DFT results

| Formula | Case | Method | Remark | C 1s XPS binding energy referred to the vacuum level of the surface before adsorption and calibrated to a single measured peak [eV] |
|---|---|---|---|---|
| clean a-InGaZnO4 slab | C atom (bonded to O and Mo; one of 6 alike) of intact adsorbed Mo(CO)6, coverage 0.86 per nm² | PBEsol ΔSCF on r²SCAN+rVV10 geometries | its lab check passed, but had no case like this; one small patch, and a learned potential made the glass | 293.10 |